(100) TiNb₅ surface in #65, 6.9 Å thick; HSEsol; DOS within ~0.2 eV of E_F: 1.016 states/eV per atom
(110) TaNbWRu surface in #216, 4.5 Å thick; HSE06; DOS within ~0.2 eV of E_F: 0.766 states/eV per atom
B19 VPt in Pmma, (001) surface, 4.7 Å film; rev-vdW-DF2; DOS within ~0.2 eV of E_F: 1.376 states/eV per atom
(112̄0) HfWN surface in #156, 6.2 Å thick; r²SCAN+D3(BJ); DOS within ~0.2 eV of E_F: 0.466 states/eV per atom